First-principles data

formula  system  theory  remark  result
(111) surface of TiN with a full oxygen overlayer where the next nitrogen layer would lie and hydrogen on every third oxygen atom  C atom (bonded to 2 F, and to O and Ti of the surface) of intact adsorbed CF2, θ = 1.08 nm⁻²  r2SCAN ΔSCF on r2SCAN+rVV10 geometries  its lab check passed, but had no case like this; an idealized termination; at best metastable, as a reacted form is lower  C 1s binding energy (referenced to the Fermi level, calibrated to one measured line) 288.82 eV
clean α-Al2O3(0001)  C atom (bonded to 2 H and 2 F) of intact adsorbed CH2F2, θ = 0.73 nm⁻²  PBEsol ΔSCF on r2SCAN+rVV10 geometries  its lab check passed, but had no case like this; less sure, as electrons probably drifted into a level that the hole pulls down  EB(C 1s) (adsorbate-free surface E_vac = 0, calibrated to one experimental line) 295.39 eV
hydroxylated monoclinic HfO2(-111), with 2.3 terminal OH and 2.3 bridging OH per nm²  C atom (bonded to 3 H and C; 1.6 Å above the adsorbate-free surface's top heavy atom) of intact adsorbed Hf(NEt2)4, coverage 0.57 per nm²  r2SCAN ΔSCF on r2SCAN+rVV10 geometries  its lab check passed, but had no case like this; at best metastable, as a reacted form is lower  EB(C 1s) (adsorbate-free surface E_vac = 0, calibrated to one experimental line) 289.74 eV
bare W(110) surface  C atom (in C2H5; bonded to 3 H and C, and to W of the surface; one of 2 alike) of the adsorbed product of the step ZnEt* → Zn* + Et* (earlier: ZnEt2 dissociates at its bond to Et), θ = 0.88 nm⁻²  PBEsol ΔSCF on r2SCAN+rVV10 geometries  its lab check passed, but had no case like this; the product may have lower forms  C 1s binding energy (referenced to the Fermi level, calibrated to one measured line) 285.11 eV